Computed values

gas-phase dissociative ionization e⁻ + P(iPr)Cl2 → P(iPr)Cl⁺ + Cl + 2 e⁻ by r2SCAN-D4//ωB97X-D3(BJ) (remark: not checked against measurements) => reaction threshold energy from thermochemistry at 0 K 11.34 eV